DFT results

wurtzite GaN, Mg_{Ga}-Zn_{Ga} complex, charge -1, spin 1/2, about C1 symmetry, nucleus: Ga with 4 N at 1.93 to 1.95 Å, 3.64 Å from the atom with the most spin / DD-PBE0 on HSE06 geometries / quadrupole coupling eQVzz/h of ⁶⁹Ga -5.27 MHz / net spin on the atom (in its Voronoi cell) -0.002 electrons
monoclinic Ga₂O₃, C_{O}-Fe_{Ga} complex, charge +1, spin 2, on the Ga site with 6 O at a mean 2.00 Å and the O site with 3 Ga at a mean 1.87 Å, about Cs symmetry, nucleus: Ga with 6 O at 1.93 to 2.08 Å, 3.08 Å from the atom with the most spin, mean of 2 alike / r2SCAN on HSE06 geometries (remark: may be spin-contaminated) / quadrupole coupling eQVzz/h of ⁶⁹Ga 11.5 MHz / net spin on the atom (in its Voronoi cell) 0.004 electrons